Computed values

According to r2SCAN+rVV10, rhombohedral Bi$_3$Ca$_2$Y$_2$ (R$\bar{3}$m) has a magnetic moment per atom of 0.14 μB per atom.
At the r2SCAN level, monoclinic FeMnSi$_2$Te$_2$ (C2/m) shows a magnetic moment per atom of 0.85 μB per atom.
At the r2SCAN+U+rVV10 level, monoclinic F$_8$SnTi (P2$_1$) shows a magnetic moment per atom of 0.00 μB per atom.
At the r2SCAN+rVV10 level, tetragonal BiHfTa$_2$ (P4/nmm) shows a magnetic moment per atom of 0.00 μB per atom.
According to r2SCAN, Sr3ZrTi2N6 (Pmmn) has a magnetic moment per atom of 0.00 μB per atom.
At the r2SCAN level, Li2ZnC6As (P-6m2) shows a magnetic moment per atom of 0.00 μB per atom.
According to r2SCAN+U, triclinic O$_{24}$SbW$_7$ (P$\bar{1}$) has a magnetic moment per atom of 0.00 μB per atom.
According to r2SCAN+D4, Al3SbTe3 (Pmm2) has a magnetic moment per atom of 0.00 μB per atom.
According to r2SCAN+rVV10, Nb7S12F (Cm) has a magnetic moment per atom of 0.00 μB per atom.
According to r2SCAN, GaZrF7 (Pnma) has a magnetic moment per atom of 0.00 μB per atom.
At the PBE0 level, EuAl35ON35 (P3m1) (remark: the magnetic order is undecided) shows a magnetic moment per atom of 0.10 μB per atom.
According to r2SCAN, monoclinic BaCl$_2$OSr (C2/m) has a magnetic moment per atom of 0.00 μB per atom.
According to r2SCAN, orthorhombic AcB$_6$C$_3$La$_2$Ni$_6$ (Immm) has a magnetic moment per atom of 0.00 μB per atom.
According to r2SCAN, trigonal MgNb$_2$O$_6$ (magnesium metaniobate) (P3) has a magnetic moment per atom of 0.00 μB per atom.
At the r2SCAN level, orthorhombic C$_2$Mo$_3$ (Cmcm) shows a magnetic moment per atom of 0.00 μB per atom.
According to HSE06, tetragonal La$_2$O$_{32}$Sr$_{29}$ (I4/mmm) has a magnetic moment per atom of 0.00 μB per atom.
At the PBEsol level, tetragonal GaO$_6$Pt$_2$ (P4$_2$/mnm) shows a magnetic moment per atom of 0.00 μB per atom.
At the r2SCAN level, hexagonal AlNbO$_3$ (P$\bar{6}$2m) shows a magnetic moment per atom of 0.00 μB per atom.
According to r2SCAN, monoclinic Ru$_3$Zn (C2/m) has a magnetic moment per atom of 0.00 μB per atom.
According to r2SCAN, trigonal C$_2$Cu$_{10}$Ni$_5$ (P$\bar{3}$m1) (remark: the magnetic order is undecided) has a magnetic moment per atom of 0.05 μB per atom.
At the r2SCAN level, tetragonal FePd$_8$ (I4/mmm) shows a magnetic moment per atom of 0.70 μB per atom.
According to r2SCAN, Cu2SnS3 (Cc) has a magnetic moment per atom of 0.00 μB per atom.
According to HSE06, DyYF6 (P321) (remark: 4f moments left out) has a magnetic moment per atom of 0.00 μB per atom.
At the r2SCAN level, rhombohedral Cu$_4$Hf$_7$S$_{16}$ (R$\bar{3}$m) shows a magnetic moment per atom of 0.00 μB per atom.